O migration toward the Si-terminated (021) face of ZrSi2 from below, axes c < a < b, 1.6 O atoms/nm², from its most stable site 2.58 to 5.16 Å deep to that up to 2.58 Å deep by BEEF-vdW on rescaled rev-vdW-DF2 geometries (remark: not checked against measurements; not the effective barrier, as the route passes a lower minimum that would trap the atom) -> transition-state energy relative to the initial state, excluding zero-point energy 0.66 eV